First-principles data

r2SCAN gives B on Ga's site next to F on N's site in wurtzite GaN [P63mc] (charge +2, Cs symmetry, local vibrational mode: the 7th highest of 9, in a phonon gap) (remark: its lab check passed, but had no case like this) a mode frequency (harmonic) of 429 cm-1 and a harmonic wavenumber ν̃ after ¹¹B → ¹⁰B isotope substitution of the defect boron atom of 434 cm-1.
rev-vdW-DF2 gives SiCl₂F₂* on Si-terminated Mo₅Si₃(110) a ΔZPE of adsorption of 0.02 eV, a net Bader charge of the adsorbate of -0.06 e, a Δφ on adsorption at 1.01 nm² per adsorbate of 0.05 eV and a maximum harmonic vibrational wavenumber of the adsorbate of 943 cm-1.
HSE06 gives interstitial Mo in monoclinic HfO2 [P21/c] (net spin 2 μB at charge +4 and 1 μB at charge +3) (remark: the spin is unsure; an unsure charge correction; the host also self-traps holes; such energies were too low in their lab check) an Eem^vert (h⁺ capture, initial q = +3) of 1.08 eV and a vertical photoionization energy for hole emission from charge state +4 of 2.77 eV.
r²SCAN+rVV10 gives the reaction Ru(tmm)(CO)3 → Ru(tmm)(CO)2* + CO* (Ru(tmm)(CO)3 = tricarbonyl(trimethylenemethane)ruthenium) at a full inhibitor layer of acetic acid (bound by AcOH → C2H3O* + O* + ½ H2; 3.9 per nm²), less one molecule per cell, on bare Mo(110) slab (1.54 nm² cell) (remark: not checked against measurements; the inhibitors move aside, over an unknown barrier) a reaction energy with the products still adsorbed, referenced to the separated reactants of -1.22 eV.